First-principles data

the study of adsorption in HSE06 (starting from r2SCAN's structures) run on rhombohedral Mg3Pt4Ga [R3], (10-11) facet (remark: on one of two sides that nearly tie) finished: adsorption energy E_ads of H at the HSE06 level = -0.55 eV, HSE06 adsorption energy of H relative to that of CO = 1.09 eV
r2SCAN run on orthorhombic Sc2GaS [Cmcm] finished: atomic volume = 18.7 A^3/atom
r2SCAN run on CaGa2Te4 [Cccm], (011) surface finished: surface energy γ = 0.18 J/m^2
r2SCAN+rVV10 run on tetragonal CaGeN2 [I-42d] finished: ρ = 4.50 g cm⁻³, decomposition energy ΔEd (compound minus competing phases) = -142 meV atom⁻¹, cohesive energy per atom = 4.83 eV atom⁻¹
the study of doping limits (r2SCAN+rVV10, against HSE06's band edges) run on orthorhombic ordered GeSe0.5S0.5 [Pmc21] finished: E_CBM − E_pin for n-type doping = 0.59 eV
HSE06 run on tetragonal ordered CuGa0.5Al0.5S2 [I-4] finished: calculated Eg (direct) = 2.61 eV
HSE06 run on Ba3In2Sb4 [Pnnm] finished: calculated bandgap = 0.47 eV
r2SCAN run on monoclinic AgNiPd2O6 [C2/m] finished: formation energy = -0.57 eV atom⁻¹
r2SCAN+U run on triclinic NaCuZr2F11 [P-1] finished: ρ = 3.78 g cm⁻³, decomposition energy ΔEd (compound minus competing phases) = 11 meV atom⁻¹
r2SCAN+rVV10 run on cubic In16CAs15 [I-43m] finished: magnetic moment = 0.00 μB/atom
r2SCAN+U run on tetragonal FeVSbO6 [P42nm] finished: ρ = 5.63 g cm⁻³, decomposition energy ΔEd (compound minus competing phases) = -3 meV atom⁻¹
LDA run on CsCl-type YRh, (111) facet finished: WF = 3.55 eV
r2SCAN run on tetragonal Ca3YPt4 [I4/mmm] finished: shear modulus G = 35 GPa, E = 93 GPa
HSE06 run on orthorhombic CsTmHgS3 [Cmcm] (remark: 4f levels left out) finished: calculated Eg (direct) = 3.06 eV
r2SCAN run on D022 HfAl3, (101) facet finished: WF = 4.37 eV
rev-vdW-DF2 run on orthorhombic YGaSe3 [Cmc21] finished: calculated bandgap = 1.16 eV